Calculated properties

the (100) Br5Cs2FRe surface (I4mm) (14.9 Å thin film) was studied in HSE06 (remark: not the ground state), where its net magnetic moment μ equals 0.33 μB/atom. the Sc-Hf-Zn compound ScHf4Zn5 (P4/mmm) was studied in r2SCAN+SOC, where its average DOS within approximately ±0.2 eV of the Fermi level equals 0.469 states/eV per atom. Within HSEsol, the (100) imiterite Ag2HgS2 surface (11.6 Å thin film) is found to have a calculated electronic band gap of 1.65 eV. Within r2SCAN, neutral V_Y in La-Y-Ru compound LaYRu4 (F-43m) (24-atom supercell) is found to have a mean outward relaxation of the nearest neighbours around the defect of 0.034 Å and a max. displacement of host atoms of 0.627 Å. the (010) As2In5Sb3 surface (Cm) (6.7 Å thin film) was studied in PBEsol, where its conduction band minimum below the vacuum level equals 4.51 eV. Pb_Al (next to 2 As and 2 P) in Al2As3Ga4P3 (Pm) (substituted fraction x = 1/4) was studied in r2SCAN, where its calculated widest band gap in the vicinity of the Fermi level equals 0.425 eV and its calculated HOMO-LUMO gap equals 0.000 eV. Within MS1, neutral V_O in cadmium ferrite (I41/amd) (28-site supercell, all Δμ = 0 relative to the elemental phases) is found to have a formation enthalpy of 3.28 eV. Neutral V_Ca in scheelite-type calcium selenate (24-atom supercell) was studied in rev-vdW-DF2, where its net spin magnetic moment per cell equals 2 Bohr magnetons and its largest atomic spin magnetic moment equals 0.257 Bohr magnetons.